Computed values

Q: What does optB88-vdW give for hexagonal BN (P6<sub>3</sub>/mmc) (layered hexagonal polymorph, sheared along [-12-10] on (10-10) planes, other stresses relaxed) (remark: the same calculation in r2SCAN+rVV10 missed its lab check; in r2SCAN+rVV10 an instability sets in before the peak)?
A: The ideal shear strength (first peak of the true stress) is 89.2 GPa.

Task: estimate the binary-encounter-Bethe (BEB) theory on G0W0 levels//ωB97X-D3(BJ) result for gaseous Rh(EtCp)(cod) (name: (1,5-cyclooctadiene)(ethylcyclopentadienyl)rhodium) (remark: not checked against measurements).
Answer: peak total electron-impact ionization cross section 48.5 Å² and electron energy at the peak of the ionization cross section 70 eV

Task: estimate the HSE06 hybrid DFT result for interstitial-type H defect near the boundary of non-crystalline HfO<sub>2</sub> on non-crystalline Al<sub>2</sub>O<sub>3</sub> (amorphous Al<sub>2</sub>O<sub>3</sub> layer, 1.9 Å away from interface 1, bonded to 1 oxygen when the charge is +1 and to 2 aluminum when it is -1) (remark: one site in one model; one charge is only metastable; the H stays a proton, with its electrons on the stack's own atoms; this method missed its lab check; includes rebonding).
Answer: vertical level above valence band of amorphous HfO2 (charge 0 to +1) 2.21 eV, relaxation energy after the vertical transition (charge 0 to +1) 3.25 eV and mass-weighted displacement ΔQ between the charge states (+1/0) 12.8 amu^½ Å

Q: What does HISS give for the Ga<sub>Si</sub>–Ni<sub>i</sub> center in Si (spin magnetic moments of 1 and 0 μB in charge states 0 and -1, respectively) (remark: from an extrapolated curve; such barriers missed their lab check, and real ones can be far lower)?
A: The classical capture barrier from the configuration-coordinate curves (hole capture at charge -1) is 2.13 eV.

Task: estimate the HSE06-D3(BJ)//r2SCAN+rVV10 result for the reaction Hf(CF3COO)3* + F* → Hf vacancy + HfF(CF3COO)3(g) at a top Hf atom (originally bonded to 6 F; already out on the surface, 6.3 Å from its lattice site) on fluorinated monoclinic HfO<sub>2</sub>(-111) surface at a F coverage of 18.3 nm⁻² (on a reconstructed surface, cell area 1.31 nm²) (remark: not checked against measurements; includes a rearrangement of the surface; the surface has many rebuilt forms, and lower ones may exist; the surface is metastable, as it has a lower form).
Answer: desorption energy of the etch product 4.04 eV

Task: estimate the DD-PBE0 on HSE06 geometries result for Ta<sub>Si</sub> in 4H-SiC (4H polytype, charge -1, spin 1, on the quasi-cubic site of Si, about C3v symmetry, nucleus: Ta with 5 C at 2.07 to 2.77 Å, part of the defect and with the most spin).
Answer: net spin on the atom (in its Voronoi cell) 0.991 electrons

Task: estimate the LAK on r2SCAN geometries result for an O atom (bonded to 4 Zn; 3.00 Å from the defect) at interstitial H (charge +1; as a hydroxyl; nearest metals Zn at 2.3 Å, Zn at 2.4 Å, Zn at 2.6 Å, Zn at 2.7 Å and Zn at 2.8 Å) in In-Zn-O in the amorphous phase (In:Zn at. ratio 1:5) (remark: such values missed their lab check; a learned potential made the glass; includes a lasting rearrangement of the glass).
Answer: quadrupole coupling C_Q of ¹⁷O -1.94 MHz

Task: estimate the HSE06 ΔSCF on r2SCAN+rVV10 geometries result for a surface C atom (bonded to 3 H, and to C of the adsorbate; 0.2 Å above the adsorbate-free surface's top heavy atom) beside reacted CO (turned into C2H3O (with CH3 from the slab, on O)) on α-cristobalite SiO2(101) with 4.9 OCH3 per nm² (coverage 0.61 per nm²) (remark: its lab check passed, but had no case like this; other products may be lower).
Answer: core-level C 1s binding energy (from the vacuum level of the adsorbate-free surface, calibrated to one measured line) 289.91 eV

Q: What does r2SCAN on r2SCAN+rVV10 geometries give for an N atom (in C12H33HfN4; bonded to 2 C and Hf; one of 3 alike) of reacted Hf(NEtMe)4 (turned into C12H33HfN4 (with H from the slab, on O)) on amorphous HfO2 with 6.7 OH per nm² (coverage 0.42 per nm²) (remark: one small patch, and a learned potential made the glass; other products may be lower)?
A: The Bader charge of N (ground state) is -1.29 e, the Bader charge of N (with the core hole, counting its charge) is -1.20 e, the adsorbate's gain of Bader electrons with the core hole (which overstates the charge transfer) is 0.10 and the range of the initial-state N 1s shifts over the like atoms (highest less lowest) is 0.19 eV.

Task: estimate the harmonic transition-state theory on r2SCAN+rVV10//rev-vdW-DF2 result for the reaction SiH2I2* → SiH2I* + I* on Co/Si-terminated CoSi(100) precovered with 0.6 iPr-dad per nm² (1.56 nm² cell, iPr-dad: 1,4-diisopropyl-1,4-diazabutadiene) (remark: the same calculation in rev-vdW-DF2 missed its lab check on clean surfaces' barriers; the slab's lower magnetic state isn't used).
Answer: log10 of the reaction probability per collision from the gas (300 °C, if the layer doesn't block it) 0.0

Q: What does LC-ωPBE-D3(BJ)/SMD//B3LYP-D4 with no outer waters give for the aqueous conversion of [Fe(CH2N5)2(H2O)4] (octahedral, quintet, ligand bound by 2 ring N) to [Fe(CH2N5)2(H2O)3] (trigonal bipyramidal, quintet, ligand bound by 2 ring N) (balanced by liquid water; ligand, in any protonation state: 5-aminotetrazolate) (remark: not checked against measurements)?
A: The standard Gibbs energy change at 25 °C is 1.2 kJ/mol.

Q: What does r2SCAN molecular dynamics give for the oxygen recoil atom in InGaZnO<sub>4</sub> (layered, Ga/Zn ordering, b < a < c, PKA with 2 Ga and 2 Zn nearest neighbours, 182 atoms at 0 K, fired in the [0.39 -1 -0.17] direction, 62° from the closest bond, track passing 0.5 Å from the O atom 4.2 Å ahead, one simulation of a 14.3 eV kick) (remark: may be off, as a trajectory didn't conserve energy well)?
A: The kinetic energy of the struck atom (at 312.65 fs) is 0.04 eV.

Task: estimate the LAK on r2SCAN geometries result for a Ga atom (bonded to 4 O at 1.79 to 1.89 Å) (the higher in coupling of 2 such) in Ga-Zn-O in the amorphous phase (Ga:Zn at. ratio 5:1) (quenched structure 3, no defects) (remark: such values missed their lab check; a learned potential made the glass).
Answer: quadrupole coupling C_Q of ⁷¹Ga -20.4 MHz

Q: What does RPBE//r2SCAN+rVV10 give for the reaction O(surface) + 2 HCl(g) → 2 Cl(surface) + H2O(g) on structurally rearranged, initially clean (001) face of monoclinic ZrO<sub>2</sub> with 0.9 oxygen atoms per square nanometer each replaced by 2 Cl (simulation cell with a 1.07 nm² cross-section parallel to the surface) (remark: not checked against measurements)?
A: The mean reaction energy (from zero up to this coverage) is -2.03 eV.

Q: What does HSE06 ΔSCF on r2SCAN geometries give for a Zn atom (neighbours O at 1.90, 1.97 and 2.05 Å; H at 1.65 Å; nearest metal Zn at 2.99 Å; 1.65 Å from the defect) at interstitial H (charge -1; as H on metal; nearest metals Zn at 1.6 Å, Zn at 1.8 Å, Ga at 2.8 Å, Zn at 2.9 Å and Zn at 2.9 Å) in amorphous Ga-Zn oxide (Ga:Zn = 1:1) (remark: not checked against measurements; a learned potential made the glass; usually not the lowest form at this charge; without the cell's charged background, about 0.2 eV higher per unit of positive charge)?
A: The core-level Zn 2p binding-energy shift (relative to its element's mean in the defect-free film) is -0.50 eV.

Task: estimate the PBE0-D3(BJ)//ωB97X-D3(BJ) result for the reactant complex of the gas-phase oxidative addition Ir(hfac)(CO) + SiH2Cl2 → IrH(SiHCl2)(hfac)(CO) (singlet; hfac: hexafluoroacetylacetonate) (remark: not checked against measurements).
Answer: enthalpy at 298 K relative to the separated reactants -134.5 kJ/mol